Calculated properties

HSE06 hybrid DFT gives ordered Mg0.5Hg0.5S (R-3m, rhombohedral) (at 6 GPa) a relative change in volume ΔV/V_0 of -10.95 %.
r2SCAN meta-GGA gives Ru5Ni (P-6m2) (at 5 GPa) a relative change in volume ΔV/V_0 of -1.533 %.
r2SCAN meta-GGA predicts that YAgO2 (P63/mmc, hexagonal) (at 16 GPa) has a relative change in volume ΔV/V_0 of -10.65 %.
r2SCAN meta-GGA gives Hf3TiP4 (P3m1) (at 7.5 GPa) a relative change in volume ΔV/V_0 of -4.529 %.
r2SCAN meta-GGA gives ZnSiN2 (R3m) (at 6 GPa) a relative change in volume ΔV/V_0 of -2.939 %.
HSE06 hybrid DFT predicts that AgCuGa2O4 (P-6m2, hexagonal) (at 3 GPa) has a relative change in volume ΔV/V_0 of -1.823 %.
r2SCAN+D3(BJ) gives 1T-niobium(IV) telluride (P-3m1, trigonal) (at 0.5 GPa) a relative change in volume ΔV/V_0 of -1.461 %.
HSE06 hybrid DFT predicts that MgCd4Se2Te3 (R3m, rhombohedral) (at 4 GPa) has a relative change in volume ΔV/V_0 of -7.606 %.
r2SCAN meta-GGA gives scheelite-type barium tungsten oxide (I41/a, tetragonal) (at 4.5 GPa) a relative change in volume ΔV/V_0 of -6.027 %.
r2SCAN meta-GGA gives MgZn2S3 (I-4m2, tetragonal) (at 2 GPa) a relative change in volume ΔV/V_0 of -2.551 %.
r2SCAN meta-GGA predicts that ordered Sc0.5Ga0.5N (R-3m, rhombohedral) (at 7.5 GPa) has a relative change in volume ΔV/V_0 of -3.103 %.
HSE06 hybrid DFT gives ZrMn2O6 (P-31m, trigonal) (at 10 GPa) (remark: not the ground state) a relative change in volume ΔV/V_0 of -3.806 %.